Relaxed structures from a DFT study of these cases, among others:
- the reaction HfH2* + F* + H2(g) → HfH3* + HF(g) at the added Hf atom (originally bonded to 6 F) on HfF4(100) with one added HfF4 unit
- the reaction HfH3* + F* → HfH3F(g) at the added Hf atom (originally bonded to 6 F) on HfF4(100) with one added HfF4 unit
- the reaction Hf* + 4 F* → HfF4(g) at the added Hf atom (originally bonded to 6 F) on HfF4(100) with one added HfF4 unit
- the reaction Hf* + 4 F* + 3 H2(g) → HfH3F(g) + 3 HF(g) at the added Hf atom (originally bonded to 6 F) on HfF4(100) with one added HfF4 unit
- the etch reaction HfF4(s) + 3 H2(g) → HfH3F(g) + 3 HF(g) of bulk HfF4 (C2/c)
- the reaction HfH2* + F* + SiH4(g) → HfH3* + SiH3F(g) at the added Hf atom (originally bonded to 6 F) on HfF4(100) with one added HfF4 unit
- the reaction Hf* + 4 F* + 3 SiH4(g) → HfH3F(g) + 3 SiH3F(g) at the added Hf atom (originally bonded to 6 F) on HfF4(100) with one added HfF4 unit
- the added Hf atom (originally bonded to 6 F) carrying 2 H (the surface has 2 F fewer) on HfF4(100) with one added HfF4 unit

They can include metastable forms and reference structures, such as a clean host or a free molecule. Learned potentials proposed many of the starting structures, and made any amorphous part.

A slab (F129H3Hf33), relaxed in r2SCAN+rVV10 with the first 54 atoms held:
165
Lattice="12.5099 0 0 -3.1301 12.1119 0 0 0 35" pbc="T T F"
F 6.862 3.337 6
F -0.847 4.198 6.009
F -0.958 9.393 6
F 3.844 10.254 6.009
F 12.185 1.041 6.611
F 3.534 3.062 6.595
F 4.365 7.097 6.611
F 8.224 9.118 6.595
F 9.27 5.714 6.898
F 1.45 11.769 6.898
F 7.005 0.626 7.086
F -0.815 6.682 7.086
F 9.272 3.13 7.294
F 1.452 9.186 7.294
Hf 7.364 2.529 7.61
Hf 10.753 4.718 7.566
Hf -0.456 8.585 7.61
Hf 2.933 10.774 7.566
F 1.586 2.205 8.095
F 6.276 8.261 8.095
F 4.196 5.037 8.199
F 8.885 11.093 8.199
F 5.468 2.561 8.308
F 10.158 8.617 8.308
F 11.482 2.902 8.389
F 3.661 8.958 8.389
Hf -0.117 1.059 8.47
Hf 3.429 3.119 8.461
Hf 4.573 7.115 8.47
Hf 8.118 9.175 8.461
F 7.421 4.031 8.985
F -0.319 5.206 9.028
F -0.399 10.087 8.985
F 4.371 11.262 9.028
F 1.973 4.347 9.243
F 6.662 10.404 9.243
F 10.512 0.708 9.254
F 3.602 1.217 9.28
F 8.157 1.512 9.276
F 6.129 6.044 9.302
F 2.691 6.764 9.254
F 8.292 7.274 9.28
F 0.337 7.568 9.277
F -1.691 12.1 9.302
F 9.638 5.04 9.384
F 1.818 11.096 9.384
F 0.243 1.979 10.409
F 4.248 3.604 10.396
Hf 7.881 5.522 10.368
Hf 1.084 5.927 10.354
F 4.932 8.034 10.409
F 8.938 9.661 10.396
Hf 0.06 11.578 10.368
Hf 5.774 11.983 10.354
F 7.183 0.313 11.438
F 6.278 4.604 11.413
F 2.771 5.405 11.441
F -0.664 6.394 11.414
F 0.848 9.948 11.449
F 5.285 10.244 11.435
F -1.527 10.624 11.355
F 7.432 11.439 11.439
F 4.696 0.381 11.475
F 2.295 0.919 11.518
F 9.456 1.535 11.512
F 8.653 3.933 11.493
F 0.611 4.216 11.48
F 9.36 6.459 11.497
F 6.98 6.972 11.524
F 1.603 7.569 11.52
F -0.032 0.401 12.257
Hf 0.918 2.263 12.349
Hf 4.383 4.42 12.319
Hf 5.616 8.326 12.326
Hf 9.092 10.491 12.289
F 2.789 3.087 12.377
F 4.696 6.431 12.351
F 7.485 9.131 12.359
F 5.204 2.58 12.709
F 3.616 8.6 12.713
F 11.443 2.599 12.761
F 9.855 8.629 12.797
F 2.577 10.789 13.027
Hf 5.952 0.706 13.128
F 7.57 2.049 13.127
Hf 9.432 2.867 13.141
F 10.317 4.764 13.105
Hf 10.64 6.764 13.113
Hf 1.623 8.926 13.101
F -0.273 8.125 13.197
F -2.055 10.907 13.767
F 4.011 0.583 13.872
F 5.691 4.751 13.939
F -0.16 5.761 13.86
F 8.621 6.562 13.947
F 5.609 9.698 13.897
F 9.771 0.959 13.992
F 1.558 1.221 13.991
F 0.958 3.604 14.024
F 1.934 7.044 14.016
F 0.389 10.292 13.964
F 7.925 10.948 13.979
F 4.456 11.844 14.011
F 8.07 4.155 14.077
F 3.174 4.864 14.065
F 6.252 7.283 14.055
Hf 6.183 11.319 15.048
F 6.095 1.487 15.084
F 10.153 3.204 15.062
Hf 1.4 5.312 15.077
Hf 7.134 5.686 15.098
F -1.837 7.18 15.106
F 2.505 9.226 15.05
Hf -0.639 11.719 15.086
F -1.236 9.578 15.551
F 1.493 11.465 15.847
F 7.021 9.689 16.021
F -2.479 12.048 16.023
F 8.39 0.778 16.141
F 2.895 1.37 16.096
F -0.227 4.51 16.147
F 5.317 6.029 16.147
F 0.463 6.928 16.143
F 4.586 10.411 16.136
F 8.9 5.251 16.233
F 6.707 3.921 16.258
F 2.759 6.252 16.378
F 7.495 12.093 16.426
F 2.164 3.85 16.472
F 7.404 7.203 16.463
Hf 2.688 10.241 16.838
Hf -1.082 8.12 16.932
F 0.81 9.28 16.945
H -0.498 11.357 16.92
Hf 6.989 1.994 16.981
Hf 10.46 4.137 17.009
F 11.376 2.268 17.117
F 9.438 8.304 17.185
F 4.963 2.252 17.269
F 8.794 2.937 17.278
F 3.293 12.107 17.44
F 10.913 6.171 17.508
F 3.493 8.451 17.517
H -1.584 9.842 17.725
Hf 12.129 0.419 17.793
Hf 3.045 2.533 17.843
Hf 4.136 6.479 17.822
Hf 7.45 8.747 17.899
F 1.121 1.85 17.961
F 4.127 4.479 17.967
F 8.491 10.526 18.107
F 5.86 7.254 18.423
F 5.955 9.816 18.442
H -1.955 11.681 18.615
F 3.418 0.626 18.657
F 1.833 10.509 18.694
Hf -0.296 10.664 18.745
F -0.342 8.419 18.843
F 6.957 2.132 18.857
F 10.567 4.04 18.876
F 11.313 0.769 19.443
F 3.159 6.509 19.424
F 8.15 8.112 19.528
F 2.75 3.08 19.617
F -0.764 10.692 20.56

A slab (F129H3Hf33), relaxed in r2SCAN+rVV10 with the first 54 atoms held:
165
Lattice="12.5099 0 0 -3.1301 12.1119 0 0 0 35" pbc="T T F"
F 6.862 3.337 6
F -0.847 4.198 6.009
F -0.958 9.393 6
F 3.844 10.254 6.009
F 12.185 1.041 6.611
F 3.534 3.062 6.595
F 4.365 7.097 6.611
F 8.224 9.118 6.595
F 9.27 5.714 6.898
F 1.45 11.769 6.898
F 7.005 0.626 7.086
F -0.815 6.682 7.086
F 9.272 3.13 7.294
F 1.452 9.186 7.294
Hf 7.364 2.529 7.61
Hf 10.753 4.718 7.566
Hf -0.456 8.585 7.61
Hf 2.933 10.774 7.566
F 1.586 2.205 8.095
F 6.276 8.261 8.095
F 4.196 5.037 8.199
F 8.885 11.093 8.199
F 5.468 2.561 8.308
F 10.158 8.617 8.308
F 11.482 2.902 8.389
F 3.661 8.958 8.389
Hf -0.117 1.059 8.47
Hf 3.429 3.119 8.461
Hf 4.573 7.115 8.47
Hf 8.118 9.175 8.461
F 7.421 4.031 8.985
F -0.319 5.206 9.028
F -0.399 10.087 8.985
F 4.371 11.262 9.028
F 1.973 4.347 9.243
F 6.662 10.404 9.243
F 10.512 0.708 9.254
F 3.602 1.217 9.28
F 8.157 1.512 9.276
F 6.129 6.044 9.302
F 2.691 6.764 9.254
F 8.292 7.274 9.28
F 0.337 7.568 9.277
F -1.691 12.1 9.302
F 9.638 5.04 9.384
F 1.818 11.096 9.384
F 0.243 1.979 10.409
F 4.248 3.604 10.396
Hf 7.881 5.522 10.368
Hf 1.084 5.927 10.354
F 4.932 8.034 10.409
F 8.938 9.661 10.396
Hf 0.06 11.578 10.368
Hf 5.774 11.983 10.354
F 7.181 0.312 11.437
F 6.279 4.605 11.412
F 2.77 5.402 11.44
F -0.662 6.397 11.417
F 0.864 9.939 11.426
F 5.284 10.243 11.435
F -1.519 10.626 11.372
F 7.432 11.437 11.436
F 4.694 0.372 11.481
F 2.296 0.922 11.518
F 9.458 1.533 11.512
F 8.652 3.929 11.486
F 0.609 4.215 11.48
F 9.36 6.458 11.495
F 6.979 6.973 11.524
F 1.604 7.569 11.517
F -0.027 0.396 12.251
Hf 0.918 2.263 12.349
Hf 4.383 4.42 12.319
F 4.694 6.432 12.35
Hf 5.612 8.327 12.328
Hf 9.09 10.489 12.29
F 2.789 3.086 12.379
F 7.485 9.129 12.363
F 5.209 2.582 12.701
F 3.612 8.6 12.724
F 11.444 2.594 12.761
F 9.859 8.626 12.788
F 2.584 10.789 13.044
Hf 5.953 0.707 13.13
F 7.569 2.052 13.121
Hf 9.43 2.869 13.136
F 10.319 4.762 13.09
Hf 10.639 6.762 13.113
Hf 1.615 8.929 13.096
F -0.273 8.124 13.207
F -2.092 10.893 13.801
F 4.015 0.611 13.879
F 5.693 4.752 13.938
F -0.167 5.756 13.868
F 8.619 6.564 13.943
F 5.606 9.701 13.896
F 0.366 10.337 13.885
F 9.767 0.973 14.001
F 1.54 1.212 13.995
F 0.961 3.605 14.024
F 1.935 7.028 13.994
F 7.912 10.958 13.969
F 4.464 11.851 14.007
F 8.071 4.16 14.067
F 3.181 4.859 14.066
F 6.248 7.284 14.058
Hf 6.184 11.324 15.048
F 6.108 1.482 15.087
F 10.156 3.219 15.054
Hf 1.407 5.316 15.073
Hf 7.135 5.687 15.098
F -1.844 7.172 15.107
F 2.426 9.2 15.065
Hf -0.64 11.718 15.077
F -1.142 9.552 15.536
F 1.491 11.449 15.823
F 7.02 9.692 16.012
F 2.891 1.373 16.086
F 0.473 6.948 16.139
F 4.585 10.411 16.13
F -2.467 12.024 16.07
F 8.389 0.769 16.158
F -0.215 4.521 16.154
F 8.901 5.249 16.23
F 5.321 6.022 16.157
F 6.72 3.922 16.252
F 2.766 6.27 16.367
F 7.508 12.102 16.416
F 2.178 3.86 16.466
F 7.406 7.204 16.462
Hf 2.689 10.258 16.837
Hf -1.087 8.101 16.937
H -0.477 11.359 16.898
Hf 6.993 2 16.984
Hf 10.467 4.133 16.999
F 11.39 2.263 17.07
F 0.819 9.3 17.051
F 4.969 2.286 17.235
F 9.439 8.324 17.16
F 8.802 2.936 17.282
F 6.408 0 17.453
F 10.898 6.16 17.508
F 3.475 8.47 17.538
H -1.513 9.817 17.699
Hf 12.11 0.438 17.811
Hf 3.053 2.526 17.835
Hf 4.131 6.488 17.823
F 1.114 1.873 17.947
Hf 7.449 8.753 17.89
F 4.112 4.49 17.982
F 8.488 10.529 18.08
F 5.855 7.265 18.419
F 5.955 9.822 18.436
F 3.485 0.615 18.598
H 1.844 10.599 18.574
Hf -0.182 10.622 18.708
F 6.946 2.147 18.858
F 10.611 4.009 18.863
F -0.368 8.355 18.854
F -1.976 11.694 18.903
F 11.077 0.805 19.333
F 3.154 6.522 19.425
F 8.166 8.123 19.514
F 2.777 3.027 19.625
F -0.158 10.56 20.587

A slab (F129H3Hf33), relaxed in r2SCAN+rVV10 with the first 54 atoms held:
165
Lattice="12.5099 0 0 -3.1301 12.1119 0 0 0 35" pbc="T T F"
F 6.862 3.337 6
F -0.847 4.198 6.009
F -0.958 9.393 6
F 3.844 10.254 6.009
F 12.185 1.041 6.611
F 3.534 3.062 6.595
F 4.365 7.097 6.611
F 8.224 9.118 6.595
F 9.27 5.714 6.898
F 1.45 11.769 6.898
F 7.005 0.626 7.086
F -0.815 6.682 7.086
F 9.272 3.13 7.294
F 1.452 9.186 7.294
Hf 7.364 2.529 7.61
Hf 10.753 4.718 7.566
Hf -0.456 8.585 7.61
Hf 2.933 10.774 7.566
F 1.586 2.205 8.095
F 6.276 8.261 8.095
F 4.196 5.037 8.199
F 8.885 11.093 8.199
F 5.468 2.561 8.308
F 10.158 8.617 8.308
F 11.482 2.902 8.389
F 3.661 8.958 8.389
Hf -0.117 1.059 8.47
Hf 3.429 3.119 8.461
Hf 4.573 7.115 8.47
Hf 8.118 9.175 8.461
F 7.421 4.031 8.985
F -0.319 5.206 9.028
F -0.399 10.087 8.985
F 4.371 11.262 9.028
F 1.973 4.347 9.243
F 6.662 10.404 9.243
F 10.512 0.708 9.254
F 3.602 1.217 9.28
F 8.157 1.512 9.276
F 6.129 6.044 9.302
F 2.691 6.764 9.254
F 8.292 7.274 9.28
F 0.337 7.568 9.277
F -1.691 12.1 9.302
F 9.638 5.04 9.384
F 1.818 11.096 9.384
F 0.243 1.979 10.409
F 4.248 3.604 10.396
Hf 7.881 5.522 10.368
Hf 1.084 5.927 10.354
F 4.932 8.034 10.409
F 8.938 9.661 10.396
Hf 0.06 11.578 10.368
Hf 5.774 11.983 10.354
F 7.182 0.316 11.436
F 6.279 4.604 11.413
F 2.771 5.403 11.439
F -0.663 6.395 11.416
F 0.856 9.941 11.434
F 5.284 10.244 11.434
F -1.522 10.626 11.367
F 7.432 11.438 11.437
F 4.693 0.378 11.478
F 2.295 0.92 11.519
F 9.457 1.535 11.511
F 8.655 3.93 11.486
F 0.611 4.215 11.48
F 9.36 6.457 11.498
F 6.98 6.972 11.523
F 1.604 7.567 11.52
F -0.029 0.398 12.253
Hf 4.383 4.42 12.318
F 4.696 6.432 12.349
Hf 5.614 8.326 12.326
Hf 9.092 10.489 12.29
Hf 0.918 2.262 12.351
F 2.789 3.085 12.379
F 7.485 9.129 12.361
F 5.206 2.581 12.704
F 3.614 8.599 12.713
F 11.443 2.597 12.762
F 9.859 8.627 12.791
F 2.582 10.789 13.026
Hf 5.95 0.707 13.128
F 7.568 2.052 13.128
Hf 9.43 2.87 13.136
F 10.321 4.764 13.098
Hf 10.642 6.764 13.116
Hf 1.62 8.929 13.096
F -0.273 8.125 13.2
F -2.082 10.897 13.792
F 4.015 0.594 13.881
F 5.689 4.752 13.939
F -0.16 5.76 13.864
F 8.627 6.571 13.95
F 5.605 9.699 13.894
F 0.381 10.315 13.923
F 9.769 0.967 13.991
F 1.542 1.213 13.999
F 0.96 3.603 14.025
F 1.932 7.044 14.016
F 7.916 10.954 13.972
F 4.459 11.847 14.004
F 8.069 4.168 14.06
F 3.176 4.864 14.063
F 6.251 7.283 14.055
F 2.491 9.224 15.049
Hf 6.182 11.324 15.041
F 6.098 1.48 15.084
F 10.142 3.214 15.059
Hf 1.404 5.311 15.079
Hf 7.135 5.688 15.094
F -1.832 7.177 15.114
Hf -0.642 11.714 15.09
F -1.179 9.557 15.537
F 1.484 11.439 15.845
F 7.016 9.697 16.012
F 8.387 0.776 16.143
F 2.891 1.37 16.094
F -0.228 4.509 16.146
F 4.584 10.412 16.125
F -2.475 12.024 16.074
F 6.717 3.917 16.246
F 8.897 5.255 16.234
F 5.329 6.02 16.155
F 0.472 6.916 16.154
F 2.774 6.252 16.371
F 7.497 12.11 16.411
F 2.169 3.852 16.473
F 7.413 7.213 16.453
Hf 2.697 10.235 16.835
Hf -1.071 8.113 16.936
H -0.49 11.361 16.92
Hf 6.987 1.995 16.979
Hf 10.458 4.141 17.004
F 0.835 9.245 16.985
F 11.375 2.269 17.082
F 4.963 2.271 17.248
F 9.453 8.321 17.19
F 8.795 2.94 17.285
F 3.282 12.106 17.432
F 10.909 6.17 17.517
F 3.512 8.448 17.506
H -1.498 9.838 17.672
Hf 12.09 0.444 17.809
Hf 3.045 2.521 17.844
Hf 4.141 6.473 17.826
F 1.106 1.863 17.945
Hf 7.447 8.749 17.89
F 4.117 4.475 17.987
F 8.467 10.532 18.072
F 5.871 7.238 18.424
F 5.938 9.8 18.428
F 3.459 0.616 18.634
F 1.857 10.492 18.709
Hf -0.24 10.632 18.764
F 6.946 2.132 18.855
F 10.595 4.023 18.869
F -0.373 8.432 18.889
F -2.019 11.685 18.912
F 11.077 0.804 19.346
F 3.153 6.527 19.421
F 8.154 8.139 19.526
F 2.744 3.045 19.624
H -0.419 10.641 20.579

A slab (F129H3Hf33), relaxed in r2SCAN+rVV10 with the first 54 atoms held:
165
Lattice="12.5099 0 0 -3.1301 12.1119 0 0 0 35" pbc="T T F"
F 6.862 3.337 6
F -0.847 4.198 6.009
F -0.958 9.393 6
F 3.844 10.254 6.009
F 12.185 1.041 6.611
F 3.534 3.062 6.595
F 4.365 7.097 6.611
F 8.224 9.118 6.595
F 9.27 5.714 6.898
F 1.45 11.769 6.898
F 7.005 0.626 7.086
F -0.815 6.682 7.086
F 9.272 3.13 7.294
F 1.452 9.186 7.294
Hf 7.364 2.529 7.61
Hf 10.753 4.718 7.566
Hf -0.456 8.585 7.61
Hf 2.933 10.774 7.566
F 1.586 2.205 8.095
F 6.276 8.261 8.095
F 4.196 5.037 8.199
F 8.885 11.093 8.199
F 5.468 2.561 8.308
F 10.158 8.617 8.308
F 11.482 2.902 8.389
F 3.661 8.958 8.389
Hf -0.117 1.059 8.47
Hf 3.429 3.119 8.461
Hf 4.573 7.115 8.47
Hf 8.118 9.175 8.461
F 7.421 4.031 8.985
F -0.319 5.206 9.028
F -0.399 10.087 8.985
F 4.371 11.262 9.028
F 1.973 4.347 9.243
F 6.662 10.404 9.243
F 10.512 0.708 9.254
F 3.602 1.217 9.28
F 8.157 1.512 9.276
F 6.129 6.044 9.302
F 2.691 6.764 9.254
F 8.292 7.274 9.28
F 0.337 7.568 9.277
F -1.691 12.1 9.302
F 9.638 5.04 9.384
F 1.818 11.096 9.384
F 0.243 1.979 10.409
F 4.248 3.604 10.396
Hf 7.881 5.522 10.368
Hf 1.084 5.927 10.354
F 4.932 8.034 10.409
F 8.938 9.661 10.396
Hf 0.06 11.578 10.368
Hf 5.774 11.983 10.354
F 7.167 0.311 11.424
F 8.637 3.896 11.447
F 6.276 4.617 11.415
F 2.771 5.395 11.439
F -0.657 6.369 11.424
F 0.885 9.94 11.386
F -1.524 10.655 11.423
F 7.463 11.45 11.415
F 4.688 0.376 11.48
F 2.29 0.924 11.529
F 9.452 1.508 11.525
F 0.612 4.199 11.471
F 9.338 6.454 11.516
F 6.969 6.982 11.513
F 1.63 7.576 11.481
F 5.302 10.255 11.451
F -0.002 0.388 12.321
Hf 0.914 2.269 12.334
Hf 4.387 4.425 12.318
Hf 5.606 8.328 12.334
Hf 9.071 10.483 12.312
F 2.789 3.076 12.378
F 4.682 6.447 12.374
F 7.479 9.132 12.369
F 5.211 2.588 12.699
F 11.436 2.573 12.739
F 3.605 8.629 12.703
F 9.876 8.632 12.711
F 10.309 4.755 13.021
Hf 5.957 0.711 13.122
F 7.553 2.063 13.11
Hf 9.424 2.87 13.114
Hf 10.642 6.777 13.134
F -0.238 8.094 13.125
Hf 1.611 8.924 13.087
F 2.535 10.807 13.084
F 0.22 10.35 13.724
F 3.955 0.692 13.833
F 5.693 4.765 13.935
F -0.267 5.719 13.942
F 1.925 6.944 13.893
F 5.571 9.664 13.937
F -2.167 10.83 13.942
F 4.487 11.857 13.948
F 0.937 3.601 13.978
F 8.068 4.185 14.008
F 3.203 4.836 14.049
F 8.734 6.561 14.039
F 6.33 7.277 14.027
F 7.833 10.955 13.968
F 9.724 1.006 14.072
F 1.536 1.21 14.058
F 10.188 3.253 15.011
Hf 1.414 5.302 15.038
F -1.739 7.588 15.02
F 2.263 9.12 15.043
Hf -0.595 11.74 14.981
F 6.096 1.441 15.083
Hf 7.149 5.682 15.103
Hf 6.111 11.304 15.101
F 1.476 11.359 15.566
F 0.465 6.863 15.999
F -0.778 9.921 16
F 5.382 6.081 16.149
F 6.916 9.693 16.088
F 4.394 10.493 16.113
F 8.362 0.714 16.247
F 6.667 3.869 16.193
F -0.121 4.415 16.216
F 8.772 5.107 16.249
F 2.979 1.118 16.343
F 2.281 3.777 16.272
F -2.249 11.937 16.267
F 2.757 6.241 16.382
F 7.564 7.24 16.424
F 7.575 12.063 16.405
Hf 10.46 4.094 16.943
Hf 6.95 1.992 16.998
F 10.732 6.11 17.033
Hf -0.901 8.009 17.046
Hf 2.466 10.271 16.955
F 11.355 2.214 17.072
F 4.927 2.36 17.224
F 9.637 8.499 17.209
F 1.071 8.837 17.244
F 8.796 2.878 17.286
F 6.218 0.067 17.478
F 3.605 8.536 17.479
H 0.809 11.196 17.507
Hf 12.14 0.463 17.832
Hf 3.032 2.716 17.827
Hf 4.177 6.614 17.792
F 1.126 1.949 17.886
F 4.114 4.577 17.916
Hf 7.604 8.75 17.902
F 8.631 10.566 18.129
F 5.958 7.306 18.343
F -0.308 7.176 18.641
F -0.954 9.57 18.584
F 6.189 9.836 18.587
F 10.639 4.111 18.807
F 6.886 2.203 18.868
H 1.996 10.389 18.897
F 3.566 1.028 18.997
F -1.873 11.896 19.067
Hf 0.064 11.155 19.162
F 11.18 0.826 19.399
F 2.526 3.413 19.496
F 3.38 6.603 19.483
F 8.298 7.993 19.481
H 0.74 10.744 20.786

A slab (F129H3Hf33), relaxed in r2SCAN+rVV10 with the first 54 atoms held:
165
Lattice="12.5099 0 0 -3.1301 12.1119 0 0 0 35" pbc="T T F"
F 6.862 3.337 6
F -0.847 4.198 6.009
F -0.958 9.393 6
F 3.844 10.254 6.009
F 12.185 1.041 6.611
F 3.534 3.062 6.595
F 4.365 7.097 6.611
F 8.224 9.118 6.595
F 9.27 5.714 6.898
F 1.45 11.769 6.898
F 7.005 0.626 7.086
F -0.815 6.682 7.086
F 9.272 3.13 7.294
F 1.452 9.186 7.294
Hf 7.364 2.529 7.61
Hf 10.753 4.718 7.566
Hf -0.456 8.585 7.61
Hf 2.933 10.774 7.566
F 1.586 2.205 8.095
F 6.276 8.261 8.095
F 4.196 5.037 8.199
F 8.885 11.093 8.199
F 5.468 2.561 8.308
F 10.158 8.617 8.308
F 11.482 2.902 8.389
F 3.661 8.958 8.389
Hf -0.117 1.059 8.47
Hf 3.429 3.119 8.461
Hf 4.573 7.115 8.47
Hf 8.118 9.175 8.461
F 7.421 4.031 8.985
F -0.319 5.206 9.028
F -0.399 10.087 8.985
F 4.371 11.262 9.028
F 1.973 4.347 9.243
F 6.662 10.404 9.243
F 10.512 0.708 9.254
F 3.602 1.217 9.28
F 8.157 1.512 9.276
F 6.129 6.044 9.302
F 2.691 6.764 9.254
F 8.292 7.274 9.28
F 0.337 7.568 9.277
F -1.691 12.1 9.302
F 9.638 5.04 9.384
F 1.818 11.096 9.384
F 0.243 1.979 10.409
F 4.248 3.604 10.396
Hf 7.881 5.522 10.368
Hf 1.084 5.927 10.354
F 4.932 8.034 10.409
F 8.938 9.661 10.396
Hf 0.06 11.578 10.368
Hf 5.774 11.983 10.354
F 7.181 0.312 11.437
F 6.279 4.602 11.412
F 2.771 5.404 11.44
F -0.663 6.396 11.411
F 0.853 9.948 11.448
F 5.283 10.243 11.433
F -1.523 10.625 11.362
F 7.432 11.438 11.438
F 4.695 0.377 11.478
F 2.296 0.92 11.518
F 9.456 1.535 11.51
F 8.655 3.931 11.486
F 0.611 4.215 11.48
F 9.36 6.457 11.494
F 6.979 6.972 11.524
F 1.605 7.572 11.52
F -0.028 0.397 12.253
Hf 4.383 4.421 12.318
F 4.695 6.432 12.346
Hf 5.614 8.327 12.326
Hf 9.093 10.489 12.289
Hf 0.919 2.261 12.352
F 2.789 3.086 12.377
F 7.486 9.13 12.361
F 5.201 2.579 12.711
F 3.615 8.602 12.722
F 11.444 2.597 12.761
F 9.859 8.627 12.789
F 2.577 10.787 13.042
Hf 5.95 0.706 13.129
F 7.568 2.052 13.124
Hf 9.43 2.87 13.136
F 10.322 4.763 13.096
Hf 10.642 6.762 13.111
Hf 1.62 8.926 13.102
F -0.273 8.124 13.198
F -2.068 10.898 13.784
F 4.013 0.576 13.884
F 5.692 4.754 13.936
F -0.151 5.757 13.854
F 8.617 6.569 13.94
F 5.611 9.704 13.892
F 9.774 0.968 13.988
F 1.549 1.211 13.997
F 0.962 3.599 14.028
F 1.939 7.043 14.012
F 0.381 10.292 13.962
F 7.924 10.956 13.974
F 4.463 11.848 14.001
F 8.071 4.164 14.063
F 3.177 4.863 14.062
F 6.244 7.286 14.057
Hf 6.187 11.328 15.041
F 6.098 1.479 15.082
F 10.145 3.215 15.058
Hf 1.406 5.313 15.076
Hf 7.135 5.691 15.092
F -1.834 7.16 15.097
F 2.478 9.217 15.07
Hf -0.647 11.71 15.101
F -1.22 9.589 15.578
F 1.482 11.447 15.866
F 7.021 9.699 16.009
F 8.39 0.784 16.135
F 2.888 1.364 16.099
F -0.223 4.516 16.146
F 0.479 6.936 16.144
F 4.588 10.416 16.123
F -2.481 12.039 16.065
F 6.718 3.921 16.243
F 8.897 5.258 16.232
F 5.325 6.019 16.154
F 10.626 0 16.418
F 2.773 6.253 16.371
F 2.176 3.853 16.469
F 7.406 7.213 16.452
Hf 2.707 10.242 16.842
Hf -1.072 8.11 16.943
H -0.51 11.344 16.935
Hf 6.989 2.002 16.975
Hf 10.46 4.143 17.001
F 0.805 9.287 17.023
F 11.379 2.273 17.082
F 4.963 2.279 17.23
F 9.447 8.313 17.179
F 8.795 2.943 17.285
F 6.425 0.001 17.433
F 10.912 6.165 17.513
F 3.509 8.45 17.507
Hf 12.097 0.448 17.811
Hf 3.05 2.526 17.842
Hf 4.141 6.476 17.825
H -1.519 9.754 17.806
F 1.109 1.876 17.946
Hf 7.453 8.752 17.886
F 4.119 4.478 17.991
F 8.482 10.533 18.069
F 5.868 7.246 18.423
F 5.947 9.81 18.424
F 3.481 0.62 18.624
F 1.893 10.492 18.718
F 6.933 2.147 18.85
H -0.384 8.424 18.784
Hf -0.218 10.632 18.767
F 10.593 4.024 18.867
F -2.004 11.704 18.904
F 11.085 0.804 19.349
F 3.141 6.526 19.413
F 8.155 8.139 19.524
F 2.765 3.032 19.63
F -0.383 10.513 20.634
